DFT results

formula, space group, case, theory, remark, result
Ca5 Ge3 H1, Fmmm, "Si_Ge (9-fold site), on 1 of 12 sublattice sites", DFT (LDA), -, electronic DOS in a window of about ±0.4 eV centered on the Fermi energy 0.482 states/eV per atom
Al1 S3 Y4, Cmmm, "Ga_Al, on 1 of 4 sublattice sites", hybrid DFT (HSE06), -, electronic DOS in a window of about ±0.4 eV centered on the Fermi energy 0.294 states/eV per atom
LaY3Po4, Pm-3m, -, HISS, "doubtful: the k-mesh, or the interpolation on it, may be too coarse", electronic DOS in a window of about ±0.4 eV centered on the Fermi energy 0.673 states/eV per atom
Hf2 N8 Ta1 Zr5, P1, "O_N (site 8 of 8), on 1 of 16 sublattice sites", DFT (r2SCAN), -, electronic DOS in a window of about ±0.4 eV centered on the Fermi energy 0.275 states/eV per atom
Cu2 Se4 Si1, I-42m, -, r²SCAN+D4, -, electronic DOS in a window of about ±0.4 eV centered on the Fermi energy 0.662 states/eV per atom
C2 Ge1 Si4, Cm, "As_Si (site 5 of 8), on 1 of 24 sublattice sites", DFT (LDA), -, electronic DOS in a window of about ±0.4 eV centered on the Fermi energy 0.185 states/eV per atom
Mo1 S3 Se1 Ta1, R3m, -, r²SCAN+SOC, -, electronic DOS in a window of about ±0.4 eV centered on the Fermi energy 0.344 states/eV per atom
Hf3Ti4C2N5, R3m, "O substituting for N (site 2 of 5), 20% O", r²SCAN+D3(BJ)-ATM, "doubtful: the average over energy may be far from the value at the Fermi level itself, and can even change the other way", electronic DOS in a window of about ±0.4 eV centered on the Fermi energy 0.350 states/eV per atom
Ga1 Mn1 Pd14, P4/mmm, "neutral N_i, 32-atom supercell", DFT (r2SCAN), -, electronic DOS in a window of about ±0.4 eV centered on the Fermi energy 0.964 states/eV per atom; spin polarization near the Fermi level -7.06 %; total spin magnetic moment of the cell 10.68 Bohr magnetons; largest atomic spin magnetic moment 4.262 Bohr magnetons
Pd6 Ti1 Y1, Pmm2, -, hybrid DFT (HSE06), -, electronic DOS in a window of about ±0.4 eV centered on the Fermi energy 0.322 states/eV per atom
Ca2MgPd4Sb3, P-4m2, -, r²SCAN+SOC, -, electronic DOS in a window of about ±0.4 eV centered on the Fermi energy 0.433 states/eV per atom
NbCuIn2, P4/mmm, "neutral In-on-Nb antisite, 32-atom cell", hybrid DFT (HSE06), -, electronic DOS in a window of about ±0.4 eV centered on the Fermi energy 0.300 states/eV per atom
Fe3PdPt3Ni2, Cm, -, DFT-PBEsol, -, electronic DOS in a window of about ±0.4 eV centered on the Fermi energy 0.958 states/eV per atom; spin polarization near the Fermi level -34.90 %; largest atomic spin magnetic moment 2.983 Bohr magnetons; mixing enthalpy with respect to C2/m Fe3Pt4Ni2 and C2/m Fe3Pd4Ni2 2.403 meV/atom
Ge1 Mn3, I4/mmm, "neutral Mn_Ge, 32-atom supercell", BLYP, -, electronic DOS in a window of about ±0.4 eV centered on the Fermi energy 0.831 states/eV per atom; spin polarization near the Fermi level -26.93 %; total spin magnetic moment of the cell 7.911 Bohr magnetons; largest atomic spin magnetic moment 2.556 Bohr magnetons
Co7 Ge6 Hf4, Im-3m, "Cd_Ge, 8.33% Cd-doped", OFR2, -, electronic DOS in a window of about ±0.4 eV centered on the Fermi energy 0.440 states/eV per atom
Au1 C1 Mn2, R-3m, "Li_Au, 25% Li-doped", hybrid DFT (HSE06), -, electronic DOS in a window of about ±0.4 eV centered on the Fermi energy 0.289 states/eV per atom; spin polarization near the Fermi level -5.22 %; total spin magnetic moment of the cell 27.04 Bohr magnetons; largest atomic spin magnetic moment 3.537 Bohr magnetons
Ca1 Fe1 Ir1 P2, I-4m2, "S_P, on 1 of 10 sublattice sites", DFT (r2SCAN), -, electronic DOS in a window of about ±0.4 eV centered on the Fermi energy 0.398 states/eV per atom
Ba2LiOsO6, Fm-3m, -, r²SCAN-L, -, electronic DOS in a window of about ±0.4 eV centered on the Fermi energy 0.563 states/eV per atom
V2GaC, P63/mmc, "Al substituting for Ga, 1 in 8", DFT-PBEsol, -, electronic DOS in a window of about ±0.4 eV centered on the Fermi energy 0.557 states/eV per atom
Be6 Ni1 Zn1, R-3m, "Ga_Be (next to 10 Be, 1 Ni and 3 Zn), on 1 of 24 sublattice sites", DFT (LDA), -, electronic DOS in a window of about ±0.4 eV centered on the Fermi energy 0.186 states/eV per atom
Au5 In2 Pd1, Pbam, "neutral V_Pd, 32-atom supercell", DFT (r2SCAN), -, electronic DOS in a window of about ±0.4 eV centered on the Fermi energy 0.336 states/eV per atom
As2 W1, C2/m, -, optPBE-vdW, -, electronic DOS in a window of about ±0.4 eV centered on the Fermi energy 0.409 states/eV per atom
C3 Ta4 V2, P3m1, "neutral Va_Ta (site 2 of 4), 36-atom supercell", DFT (r2SCAN), -, electronic DOS in a window of about ±0.4 eV centered on the Fermi energy 0.469 states/eV per atom
Sb2 Se1 Y3, P-3m1, -, DFT (r2SCAN), -, electronic DOS in a window of about ±0.4 eV centered on the Fermi energy 0.295 states/eV per atom
MnAl12, Im-3, "Tl substituting for Al, 8.33% Tl", SCAN, -, electronic DOS in a window of about ±0.4 eV centered on the Fermi energy 0.292 states/eV per atom
Zr2PtGa2, P4/mbm, "neutral H interstitial, 30-atom cell", r²SCAN+D3(BJ)+SOC, -, electronic DOS in a window of about ±0.4 eV centered on the Fermi energy 0.330 states/eV per atom
Zr5Sb3, P63/mcm, "neutral Sb-on-Zr antisite (8-fold site), 48-atom cell", DFT (r2SCAN), -, electronic DOS in a window of about ±0.4 eV centered on the Fermi energy 0.765 states/eV per atom
Au1 Cu2 S4 Si1, I-42m, "neutral V_Au, 32-atom supercell", DFT-PBEsol, "doubtful: the average over energy may be far from the value at the Fermi level itself, and can even change the other way", electronic DOS in a window of about ±0.4 eV centered on the Fermi energy 0.556 states/eV per atom
L12 Pt3Al, -, "Cd_Al, on 1 of 8 sublattice sites", optB88-vdW, -, electronic DOS in a window of about ±0.4 eV centered on the Fermi energy 0.666 states/eV per atom
Y5Ag2In, I4/mcm, "Mg substituting for In, 1 in 4", HSE03, -, electronic DOS in a window of about ±0.4 eV centered on the Fermi energy 1.022 states/eV per atom
C4 O1 Zr5, C2/m, "N_C (site 1 of 2), on 1 of 12 sublattice sites", optB88-vdW, -, electronic DOS in a window of about ±0.4 eV centered on the Fermi energy 0.302 states/eV per atom
Y4In3GaAl8, I4/mmm, -, DFT (LDA), -, electronic DOS in a window of about ±0.4 eV centered on the Fermi energy 0.368 states/eV per atom